Calculated properties

At the r2SCAN level, a phosphorus substitutional on carbon in CSi$_3$ [R-3m, #166] (substituted fraction x = 1/8) shows a density of states within about 0.4 eV of the Fermi level of 0.144 states/eV per atom.
According to PBE+D3(BJ), a selenium substitutional on nitrogen (site 1 of 4) in In$_2$AlN$_2$As [Pm, #6] (25% Se-doped) has a density of states within about 0.4 eV of the Fermi level of 0.192 states/eV per atom.
According to r²SCAN+rVV10, Ge$_3$Sb$_2$Se$_6$ [Cm, #8] has a density of states within about 0.4 eV of the Fermi level of 0.146 states/eV per atom.
At the PBE level, body-centered cubic elemental lithium shows a density of states within about 0.4 eV of the Fermi level of 0.485 states/eV per atom.
According to PBEsol, the neutral silicon vacancy in AlB2-type yttrium disilicide (cell size N$_{atoms}$ = 24) has a density of states within about 0.4 eV of the Fermi level of 0.462 states/eV per atom.
At the PBE level, MgAl [Pmma, #51] shows a density of states within about 0.4 eV of the Fermi level of 0.405 states/eV per atom, a highest zone-centre vibration of the computed cell of 294.3 cm⁻¹ and an energy of mixing from Mg and Al in the P63/mmc structure of -2.365 meV/atom.
At the revPBE level, a neutral ruthenium-on-rhodium antisite defect in Ru$_2$RhNiAl$_4$ [R-3m, #166] (cell size N$_{atoms}$ = 32) (remark: doubtful: the average over energy may be far from the value at the Fermi level itself, and can even change the other way) shows a density of states within about 0.4 eV of the Fermi level of 0.253 states/eV per atom.
At the r²SCAN+SOC level, a selenium substitutional on sulfur in lautite (CuAsS) (substituted fraction x = 1/8) shows a density of states within about 0.4 eV of the Fermi level of 0.076 states/eV per atom.
According to PBE, a hafnium substitutional on niobium in NbMoN$_2$ [P6$_3$/mmc, #194] (substituted fraction x = 1/8) has a density of states within about 0.4 eV of the Fermi level of 0.323 states/eV per atom.
At the rSCAN level, AgCuNiAl [F-43m] shows a density of states within about 0.4 eV of the Fermi level of 0.393 states/eV per atom.
According to r2SCAN, O substituting for N (site 2 of 4) in TiMoN2 [P3m1] (25% O) (remark: doubtful: the average over energy may be far from the value at the Fermi level itself, and can even change the other way) has a density of states within about 0.4 eV of the Fermi level of 0.488 states/eV per atom.
At the LDA level, a neutral sulfur-on-selenium antisite defect in ordered HfS$_{1.5}$Se$_{0.5}$ [P3m1, #156] (cell size N$_{atoms}$ = 24) (remark: doubtful) shows a density of states within about 0.4 eV of the Fermi level of 0.210 states/eV per atom.
At the PBE level, Al substituting for Fe in LaFe4P12 [Im-3] (12.5% Al) (remark: doubtful) shows a density of states within about 0.4 eV of the Fermi level of 0.149 states/eV per atom.
At the RPBE level, hexagonal Mg$_2$Ni shows a density of states within about 0.4 eV of the Fermi level of 0.502 states/eV per atom.
At the PBE level, RhCo2NiAl4 [P4/mmm] shows a density of states within about 0.4 eV of the Fermi level of 0.433 states/eV per atom, a spin polarisation near the Fermi level of 16.24 % and a largest spin moment on one atom of 0.465 μB.
At the PBE level, a platinum substitutional on ruthenium in C15 LaRu$_2$ (substituted fraction x = 1/16) shows a density of states within about 0.4 eV of the Fermi level of 1.344 states/eV per atom.
According to LDA, L10 NiZn has a density of states within about 0.4 eV of the Fermi level of 0.353 states/eV per atom.
At the PBE+D3 level, a neutral selenium-on-sulfur antisite defect in ordered CdS$_{0.5}$Se$_{0.5}$ [R-3m, #166] (cell size N$_{atoms}$ = 28) shows a density of states within about 0.4 eV of the Fermi level of 0.113 states/eV per atom.
At the PBE level, GaBSb$_2$ [P3m1, #156] shows a density of states within about 0.4 eV of the Fermi level of 0.097 states/eV per atom.
According to r2SCAN, a niobium substitutional on titanium (site 2 of 6) in ordered Zr$_{0.4}$Ti$_{0.6}$ [Cm, #8] (substituted fraction x = 1/18) (remark: doubtful: the average over energy may be far from the value at the Fermi level itself, and can even change the other way) has a density of states within about 0.4 eV of the Fermi level of 1.144 states/eV per atom.
At the PBE level, a lanthanum substitutional on barium in Ba$_2$YCu$_3$O$_8$ [P4/mmm, #123] (substituted fraction x = 1/4) shows a density of states within about 0.4 eV of the Fermi level of 0.389 states/eV per atom.
At the r2SCAN level, PdAuPb$_4$ [I422, #97] shows a density of states within about 0.4 eV of the Fermi level of 0.435 states/eV per atom.
At the PBEsol level, Ba$_4$Zr$_2$TiNbO$_{12}$ [I4/mmm, #139] (remark: doubtful) shows a density of states within about 0.4 eV of the Fermi level of 0.173 states/eV per atom.
According to LDA, the neutral hafnium vacancy in HfTaC$_2$ [P4/mmm, #123] (cell size N$_{atoms}$ = 32) has a density of states within about 0.4 eV of the Fermi level of 0.254 states/eV per atom.